Simulation summary

Q: What does PBEsol give for calcite-type scandium borate?
A: The net magnetic moment is 0.00 μB per atom.

Task: estimate the r2SCAN result for ScGeS3 (space group R-3).
Answer: shear modulus 18 GPa and Young's modulus 43 GPa

Q: What does r2SCAN give for the (100) surface of Li2NH (space group Pnma)?
A: The ionization potential is 3.47 eV.

Q: What does HSE06+TS (on r²SCAN+rVV10's structures) give for GaAlSe3 (space group P31c) (scheme: MBD-FI, parts: layers)?
A: The exfoliation energy in HSE06+TS is 23.6 meV/Å².